First-principles data

Formula; Symmetry; Case; Functional; Remark; Surface energy γ [J m⁻²]
KBaBP₂O₈; Cc; (010) face; DFT (r2SCAN); -; 0.73
RbScMo2O8; P-3m1; (0001) surface; r²SCAN+rVV10; may be polar; 0.82